Computed values

Compound & Symmetry & System & Functional & Remark & Substitution energy [eV] \\
\hline
In4BiTe3 & I4/mmm & I substituting for Te (site 1 of 2), 1 in 12 & SevenNet-l3i5 (machine-learned potential) & - & -0.34 \\
C54 Al$_{2}$Ru & - & Be-for-Al substitution, 1 of 32 replaced & r²SCAN & - & 1.04 \\
Ni$_{2}$HfSi$_{2}$ & P4/nmm, No. 129 & Ti-for-Hf substitution, 1 of 8 replaced & r²SCAN & - & 0.65 \\
rhombohedral Sb & R-3m & Co substituting for Sb, 1 in 32 & GGA-PBEsol & doubtful & 1.23 \\
TaZrHfSi$_{6}$ & P2, No. 3 & W-for-Ta substitution, 1 of 4 replaced & GGA-PBEsol & - & 0.53 \\
AgCr$_{2}$S$_{4}$ & I4$_{1}$/amd, No. 141 & Hg-for-Ag substitution, 1 of 4 replaced & AM05 & doubtful: it includes the strain energy of another functional's geometry & -0.10 \\
ScSbSe2Te & P1 & Pb substituting for Sb (next to 6 Se), 1 in 6 & rVV10 & - & -0.17 \\
InAl7N8 & Pm & P substituting for N (site 2 of 8), 1 in 16 & SCAN+rVV10 & doubtful: it includes the strain energy of another functional's geometry & 3.49 \\
SnMgRbCs & Amm2, No. 38 & Sb-for-Sn substitution (site 1 of 2), 1 of 8 replaced & GGA-PBEsol & doubtful & -0.72 \\
Hf3ZrN2 & C2/m & F substituting for N (next to 4 Hf and 2 Zr), 1 in 12 & SevenNet-0 (machine-learned potential) & - & 0.52 \\
Y8As4P3S & R-3m & Se substituting for P, 1 in 6 & MACE-MPA-0 (machine-learned potential) & - & -0.67 \\
C-type Lu$_{2}$Si$_{2}$O$_{7}$ & - & Ta-for-Lu substitution, 1 of 6 replaced & OFR2 & doubtful: it includes the strain energy of another functional's geometry & 5.60 \\